Computed values

Formula  System  Theory  Remark  Result
reaction cyclo[CH2CH2CHCHCH]* → CpH* + H* on Si-terminated hexagonal MoSi2(10-11)  -  rev-vdW-DF2  not checked against measurements  reaction energy E_rxn, non-interacting separate adsorbates -0.03 eV
reaction Ru(dmbd)(CO)3* → Ru(CO)3* + dmbd* on Ru(10-15)  dmbd: 2,3-dimethylbutadiene  rev-vdW-DF2  this method puts whole depositions too far uphill  reaction energy E_rxn, non-interacting separate adsorbates -1.68 eV
the reaction NbCl* → Nb* + Cl* on Si-terminated NbSi2(10-12)  -  optB88-vdW//rev-vdW-DF2  this method puts whole depositions too far uphill; the surface itself rearranges  reaction energy E_rxn, non-interacting separate adsorbates 0.82 eV
the reaction CH2CH* → CH2C* + H* on Cu(111)  -  rev-vdW-DF2  not checked against measurements  reaction energy E_rxn, non-interacting separate adsorbates 0.33 eV
amorphous Si3N4 with 4.3 NH2 and 4.3 NH per nm²  etch step (*N)3Si(NH2) + HF(g) + HF(g) → (*N)2SiF(NH2) + *NH + HF(g) (HF breaking the Si-N back bond, with a second HF as the proton's relay), at the Si that starts bonded to N at 1.72, N at 1.75, N at 1.77 and N at 1.77 Å, whose 1.77 Å bond breaks, 1.16 nm² cell  r2SCAN+rVV10  not checked against measurements; its edge-sharing tetrahedra may be unusually reactive; one patch of a glass that a learned potential made; one site of one small amorphous model; the surface is metastable, as it has a lower form  relative energy of the separated products (separated reactants = 0) -1.23 eV
the reaction Ta(CH3)3Cl2* → Ta(CH3)2Cl2* + CH3* on Si-terminated TaSi2(10-12)  -  rev-vdW-DF2  this method puts whole depositions too far uphill; the surface itself rearranges  reaction energy E_rxn, non-interacting separate adsorbates -0.87 eV
H-covered Si(001)-2×1, with its top layer of Ge  reaction H* + H* → H2(g) (recombinative desorption) at the two atoms of one dimer (Ge-H and Ge-H), 2.36 nm² cell  RPBE//r2SCAN+rVV10  not checked against measurements  overall reaction energy, products separated 1.01 eV; reaction energy to the adsorbed products, before desorption 1.03 eV; E_des (product) -0.02 eV
the reaction CH2CHCHC* → CHCHCHC* + H* on Al/Sc-terminated Al3Sc(111)  -  RPBE//rev-vdW-DF2  not checked against measurements  reaction energy E_rxn, non-interacting separate adsorbates -0.21 eV
the reaction SiCl2F* → SiCl2* + F* on Si-terminated Mo5Si3(110)  -  r2SCAN+rVV10//rev-vdW-DF2  not checked against measurements  reaction energy E_rxn, non-interacting separate adsorbates 0.01 eV
reaction cyclo[CH(SiI2)CHCHCHCH]* → cyclo[CH(SiI)CHCHCHCH]* + I* on Si-terminated TiSi(210) (axes b < c < a)  -  rev-vdW-DF2  not checked against measurements  reaction energy E_rxn, non-interacting separate adsorbates 0.01 eV
amorphous Al2O3 with 7.2 OH per nm²  reaction O-[C3H9Si]* + AlMe2(OiPr) → O-AlMe(OiPr)* + [C3H9Si]Me (AlMe2(OiPr) = isopropoxodimethylaluminium) at a full inhibitor layer of (dimethylamino)trimethylsilane (bound by SiMe3(NMe2) + H* → SiC3H9* + C2H7N; 2.7 per nm²), less one molecule per cell,, 1.11 nm² cell  rev-vdW-DF2//r2SCAN+rVV10  not checked against measurements; one patch of a glass that a learned potential made; the slab has a lower form  reaction energy from the separated reactants to the adsorbed products -0.97 eV; overall energy change of reaction from isolated reactants to isolated products -0.59 eV
the reaction SiF2I* → SiF2* + I* on Si-terminated CoSi2(111)  -  rev-vdW-DF2  not checked against measurements  reaction energy E_rxn, non-interacting separate adsorbates -0.27 eV